First-principles data

We ran DFT (r2SCAN) on SrSc2HfO6 (P4/mmm) and found that its electron effective mass is 0.69 m₀.
When K2 Pt4 S5 Se1 (Cm) is calculated with hybrid DFT (HSE06), the electron effective mass is 0.45 m₀.
We ran r²SCAN+rVV10 on YbBr2 (P-3m1) and found that its electron effective mass is 0.66 m₀.
When C6H8As2 (P21/c) (at 2 GPa) is calculated with HSE06+D3(BJ), the electron effective mass is 0.43 m₀.
When N (nitrogen) (P-1) is calculated with DFT-LDA, the electron effective mass is 1.34 m₀.
When orthorhombic tridymite (silica) (C222<sub>1</sub>) is calculated with DFT (PBEsol), the electron effective mass is 0.55 m₀. When SiO2 (amorphous) is measured, the electron mass is 0.5 m_e (film, tunnelling effective mass, thermally grown thin oxide, Fowler-Nordheim tunnelling).
We ran WC on chalcopyrite-type zinc germanium phosphide (remark: doubtful) and found that its electron effective mass is 0.35 m₀.
We ran DFT (r2SCAN) on the beryllium copper fluoride BeCu<sub>2</sub>F<sub>4</sub> (I-42m) and found that its electron effective mass is 0.69 m₀.
We ran r²SCAN+D3(BJ) on As1 Cl1 Se1 (P2<sub>1</sub>/m) and found that its electron effective mass is 0.57 m₀.
We ran rSCAN on wurtzite AlAs (P63mc) (-1% uniaxial strain along [0001]) and found that its electron effective mass is 0.31 m₀. Measurements on unstrained AlAs (zincblende, F-43m) find an electron mass of 0.35 m_e (X minimum).
We ran DFT (r2SCAN) on Cu6SnWSe8 (F-43m) and found that its electron effective mass is 0.10 m₀.
When C<sub>16</sub>H<sub>12</sub>N<sub>2</sub>O<sub>8</sub>PtS<sub>4</sub> (P-1) (pressurized to 4 GPa) is calculated with HSE06+D3(BJ) (remark: doubtful: the cell isn't fully relaxed), the electron effective mass is 1.08 m₀.
When C<sub>10</sub>H<sub>10</sub>Cl<sub>2</sub>HgN<sub>6</sub>O<sub>2</sub> (P-1) (pressurized to 6 GPa) is calculated with vdW-DF-cx, the electron effective mass is 4.02 m₀.
We ran MS0 on the barium gold hafnium sulfide BaAu<sub>2</sub>HfS<sub>4</sub> (I222) and found that its electron effective mass is 0.56 m₀.
We ran DFT (PBEsol) on Cl2 I1 Li1 (P6<sub>3</sub>/mmc) (pressurized to 2 GPa) and found that its electron effective mass is 0.46 m₀.
We ran GFN1-xTB (tight binding) on N8 Si5 Zr1 (I-4) and found that its electron effective mass is 4.14 m₀.
We ran DFT (r2SCAN) on In2Si2O7 (P21/m) and found that its electron effective mass is 0.35 m₀.
We ran LAK on Pb5 Se1 Te5 Zn1 (P3m1) and found that its electron effective mass is 0.19 m₀.
We ran DFT (PBEsol) on the lead hafnium sulfide PbHfS<sub>3</sub> (R3c) (-0.8% equibiaxial strain in (0001)) and found that its electron effective mass is 0.37 m₀.
We ran rVV10 on C10H4Cl2N4Se4 (P21/c) (on the lattice of C10H4Cl2N4S4) and found that its electron effective mass is 0.64 m₀.
We ran hybrid DFT (HSE06) on Cl2 F1 Sn1 (I4/mmm) and found that its electron effective mass is 0.31 m₀.
When ScAgCr2O8 (I-4m2) (at 12 GPa) is calculated with mBJ, the electron effective mass is 1.71 m₀.
When the barium zinc sulfide Ba<sub>2</sub>ZnS<sub>3</sub> (Pnma) (-0.8% equibiaxial strain in (001)) is calculated with DFT (PBEsol), the electron effective mass is 0.55 m₀.
When the titanium tin oxide TiSn<sub>3</sub>O<sub>8</sub> (Immm) (-2% equibiaxial strain in (001)) is calculated with DFT (r2SCAN), the electron effective mass is 1.32 m₀.
We ran rVV10 on Cl2 Ga1 I2 Y1 (P-1) (+1% equibiaxial strain in (001)) (remark: doubtful) and found that its electron effective mass is 1.41 m₀.
We ran DFT (PBEsol) on Ca1 Cu2 Ge1 Te4 (I-42m) and found that its electron effective mass is 0.45 m₀.
When Ca2CdZnO2S2 (P3m1) is calculated with TASK, the electron effective mass is 0.43 m₀.
When NiAs-type barium oxide (P6<sub>3</sub>/mmc) (-3% biaxial strain parallel to (10-10), zero out-of-plane strain) is calculated with hybrid DFT (HSE06) (remark: doubtful), the electron effective mass is 0.53 m₀. Experiment gives unstrained BaO (phase not stated) an electron mass of 0.86 m_e (500 to 700 K, polaron, Hall mobility).
We ran TASK on Bi2 O9 Si3 (P6<sub>3</sub>/m) and found that its electron effective mass is 0.88 m₀.
We ran DFT (r2SCAN) on Ba1 Se1 Sr3 Te3 (Amm2) (+2% equibiaxial strain in (010)) (remark: doubtful) and found that its electron effective mass is 0.39 m₀.
We ran MS0 on the cadmium beryllium oxide Cd<sub>2</sub>Be<sub>3</sub>O<sub>5</sub> (I-4m2) and found that its electron effective mass is 0.33 m₀.
We ran mTASK on WSe<sub>2</sub> (tungsten diselenide) (P-6m2) (+3.6% shear deformation between [11-20] and [1-100]) (remark: doubtful) and found that its electron effective mass is 0.46 m₀.